Within r²SCAN, interstitial H in CuAu-I ordered InGaAs2 (P-4m2) (In and Ga in alternate (001) planes (the real alloy is mostly random), charge +1, Cs symmetry, local vibrational mode: the 2nd highest of 3, a bend or wag of H across its bond to As) (remark: less sure, as it changed much in a smaller cell) is found to have a ν_harm of 464 cm^-1 and a wavenumber ν̃ in the harmonic approximation for ²H on the defect's H site of 338 cm^-1.